When Mn substituting for Sc at the Σ3 (112)[1-10] symmetric tilt grain boundary in L12 Al3Sc (1.22 solute atoms per nm²) is calculated with PBEsol + Landauer transport (remark: the same calculation in r2SCAN missed its lab check on pure metals' clean boundaries; what a magnetic solute adds depends strongly on the functional; may not be converged), the solute-induced increase in specific grain boundary resistance is 0.14 fΩ m², the areal resistance is 1.87 fΩ m², the average electron reflection coefficient is 51.4 % and the Landauer–Büttiker conductance per unit area is 0.2744 ×10¹⁵ S/m².